Simulation summary

| Formula | Space group | System | Theory | Theoretical largest spacing between adjacent energy levels near the Fermi level [eV] | Theoretical HOMO-LUMO energy gap ΔEHL [eV] |
|---|---|---|---|---|---|
| monoclinic ScInAl6N8 | C2/m, no. 12 | point defect In_Al (q = 0) (site 2 of 3), 32-atom cell | hybrid DFT (HSE06) | 3.356 | 3.356 |